OsHI6 [C2/m] (at 2 GPa) was studied in LDA, where its calculated energy gap equals 0.0 eV.
Within HSE12, Na2MnSnTe4 [P-4, No. 81] is found to have a max. atomic spin moment m<sub>s</sub> of 4.442 μB.
Within PBEsol, AuPd<sub>2</sub>Sc<sub>3</sub> [P4/mmm] is found to have a mean atomic volume of 18 Å³/atom.
Within r2SCAN, CuPt-type AgPd is found to have a unit-cell parameter a of 2.825 Å, a c-axis length of 13.84 Å, a ρ<sub>calc</sub> of 11.16 g/cm3, a mean nearest-neighbor separation of 2.825 Å and a smallest separation between any palladium atom and another atom of 2.825 Å.